C54-TiSi2 by LDA => density of states within about 0.2 eV of the Fermi level 0.360 states/eV per atom
TiSTe (P3m1), ultrathin sheet, 4 layers by rVV10 (remark: doubtful) => density of states within about 0.2 eV of the Fermi level 0.396 states/eV per atom
TiPdGe(10-10) surface (P-62m), 18.9 Å film by r²SCAN => density of states within about 0.2 eV of the Fermi level 0.439 states/eV per atom
TiNbRu4Al2 (R-3m), (11-20) surface, 8.6 Å film by PBEsol => density of states within about 0.2 eV of the Fermi level 0.591 states/eV per atom
Pt2Mo-type VNi2(010) surface (Immm), 8.8 Å film by PBE => density of states within about 0.2 eV of the Fermi level 1.265 states/eV per atom
cementite-type Pd3P(010) surface, 3.7 Å film by PBE => density of states within about 0.2 eV of the Fermi level 0.784 states/eV per atom
CoPd, (100)-oriented film, about 8 Å thick ({110} on the underlying cubic axes), with Ir for the outermost Pd by LDA => density of states within about 0.2 eV of the Fermi level 1.354 states/eV per atom, spin polarisation near the Fermi level -45.30 %, largest spin moment on one atom 1.908 μB
NiAs-type VP (P63/mmc), (11-20) surface, 12.4 Å film by rev-vdW-DF2 => density of states within about 0.2 eV of the Fermi level 0.785 states/eV per atom
GeGaSbTe4 (R3m), sheet, 1 layer by rev-vdW-DF2 => density of states within about 0.2 eV of the Fermi level 0.434 states/eV per atom
L10 NiFe (P4/mmm) by WC => density of states within about 0.2 eV of the Fermi level 0.633 states/eV per atom, mean Fermi velocity 4.585 10⁵ m/s, spin polarisation near the Fermi level -27.00 %, largest spin moment on one atom 2.549 μB [measured: Fe0.5Ni0.5 (alloy, Fm-3m): ordered moment = 2.54 μB (single crystal, for Fe, 300 K, disordered, neutron scattering)]
Si3GeSn2 (Imm2) by r²SCAN => density of states within about 0.2 eV of the Fermi level 0.036 states/eV per atom
Co3Si2(11-20) surface (P-6m2), 7.5 Å film by LDA => density of states within about 0.2 eV of the Fermi level 1.079 states/eV per atom, spin polarisation near the Fermi level -25.61 %, largest spin moment on one atom 0.585 μB
WP2 (C2/m), (100) surface, 7.4 Å film by r²SCAN => density of states within about 0.2 eV of the Fermi level 0.519 states/eV per atom
1T-TiSe2, ultrathin sheet, 3 layers by PBE+D3(BJ) => density of states within about 0.2 eV of the Fermi level 0.289 states/eV per atom
TaC, (001)-oriented film, about 9 Å thick, with Ti for the outermost Ta by PBE => density of states within about 0.2 eV of the Fermi level 0.267 states/eV per atom
Hf4CN(100) surface (Cmmm), 15.2 Å film by PBE => density of states within about 0.2 eV of the Fermi level 0.603 states/eV per atom
AgSn2(110) surface (I4/mmm), 6.8 Å film by PBEsol (remark: doubtful) => density of states within about 0.2 eV of the Fermi level 0.664 states/eV per atom
ZrMoN2(11-20) surface (P-6m2), 8.8 Å film by LDA => density of states within about 0.2 eV of the Fermi level 0.484 states/eV per atom
WC-type MoC(11-20) surface, 5.8 Å film by LDA => density of states within about 0.2 eV of the Fermi level 0.588 states/eV per atom
WSnTe4(110) surface (Imma), 8.4 Å film by PBEsol => density of states within about 0.2 eV of the Fermi level 0.523 states/eV per atom
VMn(110) surface (Pm-3m), 4.0 Å film by PBE (remark: doubtful) => density of states within about 0.2 eV of the Fermi level 1.267 states/eV per atom
ZrSnS2Se2 (P2/m), ultrathin sheet, 2 layers by optB86b-vdW (remark: doubtful) => density of states within about 0.2 eV of the Fermi level 0.149 states/eV per atom
PtGe2 (Pnnm), (010) surface, 9.3 Å film by LDA => density of states within about 0.2 eV of the Fermi level 0.619 states/eV per atom
TaNbS2Se2 (C2/m), ultrathin sheet, 2 layers by PBE => density of states within about 0.2 eV of the Fermi level 0.518 states/eV per atom
ZrN (P63/mmc) by r²SCAN => density of states within about 0.2 eV of the Fermi level 0.325 states/eV per atom, mean Fermi velocity 4.965 10⁵ m/s
LaRu2P2(101) surface (I4/mmm), 7.5 Å film by PBEsol => density of states within about 0.2 eV of the Fermi level 0.779 states/eV per atom
W2CoB2 (Immm) by PBEsol => density of states within about 0.2 eV of the Fermi level 0.477 states/eV per atom
TiMoSi4 (F222), (110) surface, 6.1 Å film by LDA => density of states within about 0.2 eV of the Fermi level 0.600 states/eV per atom
2H-NbS2, ultrathin sheet, 1 layer by r²SCAN => density of states within about 0.2 eV of the Fermi level 0.928 states/eV per atom
TaNbN2(100) surface (Imm2), 7.4 Å film by PBE => density of states within about 0.2 eV of the Fermi level 0.517 states/eV per atom
Ni2Si (Fm-3m), (110) surface, 9.4 Å film by PBEsol => density of states within about 0.2 eV of the Fermi level 0.528 states/eV per atom
Cu (Fm-3m), (001) surface, 5.5 Å film by PBE => density of states within about 0.2 eV of the Fermi level 0.328 states/eV per atom